DFT results

Cd on Mg's site in MgZn3Se4 [P-43m] (an ordered alloy) was studied in DD-RSH-CAM, where its d$_{NN}$(Cd–Se) at q = 0 equals 2.59 Å and its displacement of Cd from the lattice site in charge state 0 equals 0.00 Å.